{"formula": "splitting of chemisorbed HF into fluorine and hydrogen adatoms on Ru(0001) pre-covered by fluorine at 9.8 atoms/nm²", "case": "A = 1.02 nm²", "xc": "RPBE//rev-vdW-DF2", "remark": "the barrier may be too high, as the path starts above the reactants' lowest state; the layer rearranges into a higher form than its reference, and a lower one may exist", "reverse activation barrier from the separately adsorbed products [eV]": 1.07, "energy of the transition state relative to the gas-phase reactant [eV]": 1.40}
{"formula": "F at the Σ11 STGB (boundary plane (113), tilt axis [1-10]) in fcc Rh", "case": "taking the place of rhodium atoms, 1.19 solute atoms per square nanometre", "xc": "PBEsol + Landauer transport", "remark": "the same calculation in r2SCAN missed its lab check on pure metals' clean boundaries; may not be converged", "specific resistance added to the clean boundary's [fΩ m²]": 0.053, "specific resistance [fΩ m²]": 0.254, "mean electron reflection probability [%]": 37.4, "Landauer conductance per area [×10¹⁵ S/m²]": 1.470}
{"formula": "isolated He⁰–Cs⁰ atom pair", "case": "lowest-energy state found, zero impact parameter, as a function of c.m. collision energy", "xc": "scalar-relativistic ωB97M-V", "remark": "not checked against measurements", "distance of closest approach (at 1000 eV) [Å]": 0.2941, "distance of closest approach (at 3000 eV) [Å]": 0.170}
{"formula": "H-passivated Si(001)-2×1", "case": "band of the wag of SiH2 bonded to two Si (2 modes per cell) at the reacting site before the step H* + H* → H2(g) (with one atom from each of two neighbouring top atoms that aren't dimerised (SiH-H and SiH-H); each site atom also has an outer H), simulation cell of 2.4 nm²", "xc": "rev-vdW-DF2", "harmonic wavenumber (intensity-weighted mean) [cm-1]": 635}
{"formula": "amorphous Al2O3 with 7.2 OH/nm²", "case": "reaction O-H* + MoO2Cl2 → O-MoO2Cl* + HCl at a full inhibitor layer of 1,2,4-triazole (bound by triazole + OH* → C2H2N3* + H2O; 2.7 per nm²), less one molecule per cell,, 1.11 nm² slab cell, gas phase at 10 Pa", "xc": "transition-state theory on r2SCAN+rVV10", "remark": "not checked against measurements; one patch of a glass that a learned potential made; the slab has a lower form; with estimated vibrations", "log10 of the net rate per site in s⁻¹, ignoring competing reactions (250 °C)": 4.2, "log10 of the net rate per site in s⁻¹, ignoring competing reactions (400 °C)": 4.2, "log10 of the net rate per site in s⁻¹, ignoring competing reactions (550 °C)": 4.1}
{"formula": "Re(0001) with 1.0 F/nm² on the terrace", "case": "etch step *ReF + *F → ReF2(g) (the Re is an adatom, and takes F from the terrace), cell area 1.05 nm²", "xc": "transition-state theory on RPBE//r2SCAN+rVV10", "remark": "not checked against measurements; a higher saddle may lie on the way; the products lie above the transition state", "log10 of the rate constant of crossing the barrier in s⁻¹ (25 °C)": 4.4, "log10 of the rate constant of crossing the barrier in s⁻¹ (250 °C)": 8.1, "log10 of the rate constant of crossing the barrier in s⁻¹ (600 °C)": 10.0}
{"formula": "aqueous complexation reaction [In(H2O)6]³⁺ + C8H4O4²⁻ = [In(C8H5O4)(OH)(H2O)4]⁺ + H2O", "case": "ligand, in any protonation state: phthalate", "xc": "LC-ωPBE-D3(BJ)/SMD//B3LYP-D4 with no outer waters", "remark": "the same calculation in ωB97M-V/SMD missed its lab check; the method's mean absolute error on like measurements is 8.8 log units", "log10 of the binding constant at 25 °C": 15.5}
{"formula": "polar orthorhombic (Pca21) Hf0.5Zr0.5O2 with Sn on 6.25% of the cation sites", "case": "stress-free, one quasi-random Hf15Zr15Sn2O64 cell, uniform polarization reversal through the tetragonal structure", "xc": "DFT-r2SCAN", "remark": "not checked against measurements", "switching barrier [meV per formula unit]": 57.7, "energy of the reversed state relative to the start, with the dopants left in place [meV per formula unit]": 1.5, "spontaneous polarization (half the charge switched along c) [μC/cm²]": 49.7}
{"formula": "surface reaction ScHBr2_ads → ScBr2_ads + H_ads on Al3Sc(111), Al/Sc termination", "xc": "harmonic transition-state theory on r2SCAN+rVV10//rev-vdW-DF2", "remark": "the same calculation in rev-vdW-DF2 missed its lab check on barriers", "log10 of the forward rate constant in s⁻¹ (200 °C)": 11.1, "log10 of the forward rate constant in s⁻¹ (300 °C)": 11.5, "log10 of the forward rate constant in s⁻¹ (400 °C)": 11.8, "log10 of the backward rate constant in s⁻¹ (300 °C, per site at unit coverages)": 10.4}
{"formula": "carborundum (SiC)", "sg": "P63mc, no. 186", "case": "S substituting for C at the (0001) single Shockley-type stacking fault, (3,1) in Zhdanov notation,, 4H, Zhdanov sequence towards the Si face, q = 0", "xc": "r2SCAN (VASP)", "remark": "not checked against measurements; a lower structure may be missing", "segregation energy (on the site nearest the fault plane, negative if bound, from the bulk's hexagonal site) [eV]": -0.071, "segregation energy (on the lowest site near the fault, negative if bound, from the bulk's hexagonal site) [eV]": -0.410}
{"formula": "m-hafnium(IV) oxide", "case": "complex formed by a hydrogen interstitial and nitrogen replacing oxygen, charge -1, spin 1/2, on the O site with 3 Hf at a mean 2.08 Å, about C1 symmetry, nucleus: N with 1 H at 1.03 Å and 3 Hf at 2.10 to 2.17 Å, part of the defect, 2.15 Å from the atom with the most spin", "xc": "DD-PBE0 on HSE06 geometries", "remark": "this charge is never the stable one", "isotropic ¹⁴N hyperfine coupling a [MHz]": -0.14, "axial ¹⁴N hyperfine coupling b (A∥ = a + 2b) [MHz]": -0.13, "quadrupole coupling eQVzz/h of ¹⁴N [MHz]": 2.77, "net spin on the atom (in its Voronoi cell) [electrons]": 0.005}
{"formula": "gaseous InHFCl⁺", "case": "doublet, cation of: chlorofluorohydridoindium", "xc": "ωB97X-D3(BJ)", "zero-point energy [eV]": 0.242}
{"formula": "gas-phase reaction Nb(O)Me3 → Nb(O)Me2 + Me", "xc": "a collision-limit estimate on r2SCAN-D4//PBE0-D3(BJ)", "remark": "not checked against measurements; a structure keeps a stray imaginary mode", "log10 of an upper bound on the high-pressure rate constant in s⁻¹ (200 °C)": -13.9, "log10 of an upper bound on the high-pressure rate constant in s⁻¹ (300 °C)": -8.3, "log10 of an upper bound on the high-pressure rate constant in s⁻¹ (400 °C)": -4.4}
{"formula": "amorphous InGaO_x (In/Ga = 3/1)", "case": "In atom (bonded to 5 O; 3.52 Å from the defect) at an O vacancy (charge 0; the missing O was bonded to 2 In and 1 Ga; nearest metals Ga at 1.6 Å, In at 2.0 Å, In at 2.2 Å, Ga at 3.0 Å and In at 3.5 Å)", "xc": "DFT-r2SCAN", "remark": "such values missed their lab check, which had only other elements; a learned potential made the glass; the sign means little, as η is near 1", "quadrupole coupling C_Q of ¹¹⁵In [MHz]": -126, "field-gradient asymmetry η": 0.98}
{"formula": "amorphous GaZnO_x (Ga/Zn = 1/5)", "case": "Ga atom (neighbours O at 1.81, 1.84, 1.86 and 1.89 Å; nearest metal Zn at 2.83 Å; 3.3 Å from the defect) at interstitial H (charge 0; as H on metal; nearest metals Zn at 1.6 Å, Zn at 1.7 Å, Zn at 2.6 Å, Zn at 2.7 Å and Ga at 3.3 Å)", "xc": "DFT-r2SCAN", "remark": "a learned potential made the glass; the structure isn't a minimum in HSE06; this method's Ga and In couplings were 30 to 70% too small in two measured radicals; the isotropic part lacks core polarization; this form is never the stable one in HSE06", "isotropic ⁶⁹Ga hyperfine coupling [MHz]": -18.7, "principal ⁶⁹Ga hyperfine value (smallest in size) [MHz]": -17.5, "principal ⁶⁹Ga hyperfine value (middle in size) [MHz]": -19.1, "principal ⁶⁹Ga hyperfine value (largest in size) [MHz]": -19.6}
{"formula": "InGaZnO4 (R3m) with Nb on 25% of the Ga sites (3.1×10²¹ cm⁻³)", "case": "crystal with Ga and Zn in separate layers, periodic array of neutral dopants, at the undoped r2SCAN lattice, site symmetry m, no spin-orbit coupling", "xc": "DFT-r2SCAN", "remark": "the same calculation in HSE06 missed its lab check; another form is close in energy, and other methods may prefer it; dopant states pin the Fermi level, so the carrier count is an estimate", "rise of the absorption edge (undoped host with as many electrons in rigid bands) [eV]": 1.796, "optical effective mass (undoped host with as many electrons in rigid bands) [m_e]": 0.621, "unscreened plasma energy (undoped host with as many electrons in rigid bands) [eV]": 2.33}
{"formula": "CuAl2", "sg": "I4/mcm", "case": "Au on Al's site", "xc": "RPBE on r2SCAN geometries", "remark": "not checked against measurements", "solution energy (against bulk Au and bulk Al) [eV]": 0.10}
{"formula": "the reaction PtO2* → PtO* + O* on Pt(111)", "xc": "r2SCAN+rVV10//rev-vdW-DF2", "remark": "the same calculation in rev-vdW-DF2 missed its lab check", "activation barrier from the adsorbed reactant [eV]": 1.04, "energy of the transition state relative to the gas-phase reactant [eV]": -2.61}
{"formula": "clean Cu(111)", "case": "reaction Hf(NMe2)4 → C8H23HfN4* + H* (by C-H scission; Hf(NMe2)4 = tetrakis(dimethylamido)hafnium) at a full inhibitor layer of hexafluoroacetylacetone (enol) (bound by Hhfac → C5HO2F6* + ½ H2; 2.7 per nm²), less one molecule per cell,, 1.48 nm² slab cell, gas phase at 10 Pa", "xc": "transition-state theory on optB88-vdW//r2SCAN+rVV10", "remark": "not checked against measurements; a product has no bond to the surface, and might desorb; an unconfirmed saddle; the inhibitors move aside, over an unknown barrier; with estimated vibrations", "log10 of the reverse rate constant in s⁻¹ (250 °C)": 9.7}
{"formula": "β-Si3N4(0001) with 6.0 NH2 and 6.0 NH per nm²", "case": "surface N atom (bonded to 2 H and Si, and to Hf of the adsorbate; donating an H bond to N; level with the adsorbate-free surface's top heavy atom; one of 3 alike) beside the adsorbed product of the step N-H* + HfBr4 → N-HfBr3* + HBr, coverage 0.67 per nm²", "xc": "r2SCAN+rVV10", "remark": "the product may have lower forms", "shortest bond length N-H [Å]": 1.01, "longest bond length N-H [Å]": 1.02, "bond length N-Si [Å]": 1.74, "bond length N-Hf (to the adsorbate) [Å]": 2.39, "hydrogen-bond length from H to its acceptor (donated to N) [Å]": 2.22}
{"formula": "Pt ad-cluster of 5 atoms on Al(111)", "case": "most favorable lying-down configuration", "xc": "r2SCAN+rVV10", "shortest Pt-Pt distance within the cluster [Å]": 2.71, "shortest distance to a surface Al atom [Å]": 2.34, "net Hirshfeld spin moment on the cluster [μB]": 0.0, "adhesion energy against the free cluster frozen in this shape (positive if bound) [eV]": 21.69}
{"formula": "pristine RuAl (110) facet", "case": "C atom (in C4H10AlO; bonded to 3 H and C; one of 2 alike) of reacted AlMe2(OiPr) (split into C4H10AlO (on Al and Ru) and CH3 (on Ru)), at a coverage of 1.00/nm²", "xc": "RPBE ΔSCF on r2SCAN+rVV10 geometries", "remark": "not checked against measurements; other products may be lower", "core-level C 1s binding-energy shift (relative to C bonded to 3 H and C in gaseous AlMe2(OiPr), after adding the adsorbate-free surface's work function) [eV]": -1.00}
{"formula": "O diffusing along the Cu(111)/TiN(111) CSL interface (N termination)", "case": "domain-matched at 4:3 surface unit cells, 30° twist, TiN carrying strains of -2.4% and -2.4%", "xc": "DFT-PBEsol", "remark": "the same calculation in r2SCAN missed its lab check; an idealized interface", "segregation energy from its most stable site in bulk Cu (negative if bound) [eV]": -0.36}
{"formula": "F_O defect in amorphous InGaZnO4 with a low mass density of 4.75 g cm⁻³", "case": "where the host O had bonds of 1.82 Å to Ga and 2.06 and 2.11 Å to In, Fermi level at the bottom of the conduction band, with respect to 1/2 F2 and 1/2 O2", "xc": "DD-PBE0", "remark": "a learned potential made the glass; not checked against measurements; one site in one model; the ion has left its site, so it's more like an interstitial near a neutral vacancy", "formation energy (charge -1) [eV]": 0.06}